DD-PBE0 on HSE06 geometries gives the (Li_i–Ca_Ga) defect complex in monoclinic Ga2O3 (charge +1, spin 1/2, on the Ga site with 6 O at a mean 2.00 Å, about C1 symmetry, nucleus: Ca with 6 O at 2.14 to 2.31 Å, part of the defect, 2.31 Å from the atom with the most spin) (remark: the isotropic part lacks core polarization) an A_iso(⁴³Ca) of 2.04 MHz and an anisotropic ⁴³Ca hyperfine constant b (A∥ = a + 2b) of -0.52 MHz.